Simulation summary

Q: What does LAK with a full core hole on r2SCAN geometries give for an O atom (neighbours Zn at 1.89 Å (which has 4 O), Zn at 1.94 Å (4 O), In at 2.19 Å (6 O), In at 2.21 Å (5 O)) in underdense amorphous InGaZnO4 of density 5.53 g/cm³ (defect-free, quenched sample 5, 1 eV broadening, energy scale calibrated to ZnO's measured peak) (remark: such values missed their lab check; a learned potential made the glass)?
A: The O K-edge XANES onset energy at σ = 0.25 Mb is 531.59 eV, the E_centroid (O K-edge XAS, 528–548 eV) is 538.60 eV, the O K-edge XANES peak energy (peak 1 of 3) is 534.8 eV, the position of the 2nd of 3 oxygen K-edge absorption peaks is 537.2 eV and the oxygen K-edge NEXAFS peak position (3rd peak out of 3) is 541.2 eV.